| Formula | Space group | Case | Functional | Lowest q = 0 optical phonon frequency ν_opt (minus sign if imaginary) [cm-1] |
|---|---|---|---|---|
| Ru5Ir | R32 | - | MACE-MPA-0 (machine-learned potential) | 140.2 |
| TaPd3 | Pm-3m | keeping the TaRh3 lattice | GGA-PBEsol | 132.1 |
| CrF2 | P21/c | - | r2SCAN+rVV10 | 46.06 |
| wurtzite BN | - | - | PET-OMat-S (machine-learned potential) | 456.4 |